Task: estimate the hybrid DFT (HSE06) result for a N atom occupying a C lattice site (N_C) (site 1 of 3) in C5 O1 Zr6 (C2/m, monoclinic) (substitution level 1/20).
Answer: substitution energy -1.76 eV

Q: What does DFT-PBEsol give for the (001) surface of CoAl (P213) (6.8 Å film)?
A: The mean distance to the nearest neighbour is 2.351 Å, the distance between the film's outermost nuclei is 5.390 Å and the shortest distance between two atoms is 2.301 Å.

Q: What does PET-OMAD-S (machine-learned potential) give for N2 Zr3(0 1 0) (Immm, orthorhombic) (thickness t = 9.0 Å)?
A: The surface energy is 1.67 J/m².

Q: What does vdW-DF2 give for a Pb atom occupying a Sc lattice site (Pb_Sc) in spinel Sc₂ZnO₄ (substitution level 1/8) (remark: doubtful)?
A: The net spin moment of the cell is 0.248 μB and the largest spin moment on one atom is 0.055 μB.

Q: What does optB88-vdW give for Ba1 In1 P1(1 0 0) (Pnma, orthorhombic) (thickness t = 3.8 Å)?
A: The electron affinity is 2.37 eV.

Task: estimate the PET-OMAD-S (machine-learned potential) result for a neutral S vacancy (site 2 of 4) in PbSn3S4 (Pm) (32-atom cell, from the pure elements) (remark: doubtful: it includes the strain energy of another functional's geometry).
Answer: defect formation energy 2.01 eV

Q: What does hybrid DFT (HSE06) give for a Ta atom occupying a Ti lattice site (Ta_Ti) in Ti₂ZnN MAX phase (substitution level 1/16) (remark: doubtful: it includes the strain energy of another functional's geometry)?
A: The substitution energy is 0.99 eV.

Q: What does DFT-PBEsol give for S1 Zr3 (Cmcm, orthorhombic)?
A: The density of states within about 0.2 eV of the Fermi level is 0.634 states/eV per atom, the shear modulus (Hill average) is 57.32 GPa, the Young's modulus (Hill average) is 149.7 GPa, the Poisson's ratio (Hill average) is 0.306, the longitudinal speed of sound in a polycrystal is 5.513 km/s and the transverse speed of sound in a polycrystal is 2.916 km/s.

Task: estimate the DFT-PBEsol result for Al1 Cr1 Mn1 (I4mm, tetragonal).
Answer: elastic Debye temperature 684.7 K

Q: What does hybrid DFT (HSE06) give for Fe1 P1 Se1(0 0 1) (P2₁/c, monoclinic) (thickness t = 7.9 Å)?
A: The calculated band gap is 0.00 eV.

Q: What does DFT-PBEsol give for As3 Ga5 Sb2(1 0 0) (I4̄m2, tetragonal) (thickness t = 8.3 Å)?
A: The electron affinity is 4.12 eV.

Task: estimate the r²SCAN+SOC result for a neutral Al-site vacancy (V_Al) in Al1 As1 Ga3 Sb3 (P1, triclinic) (32-atom supercell, referenced to the pure elements) (remark: doubtful: it includes the strain energy of another functional's geometry).
Answer: defect formation energy 2.51 eV